First-principles data

## amorphous InGaZnO4 generated with a cooling rate of 3 K/ps, O atom (bonded to 2 Ga and 1 Zn; 3.31 Å from the defect) at an O vacancy (charge 0; the missing O was bonded to 1 In, 1 Ga and 2 Zn; nearest metals Ga at 1.7 Å, Zn at 1.7 Å, In at 2.6 Å, Zn at 2.8 Å and Ga at 3.7 Å)
LAK on r2SCAN geometries results
remark: such values missed their lab check; a learned potential made the glass
C_Q (e²qQ/h) of ¹⁷O: 5.64 MHz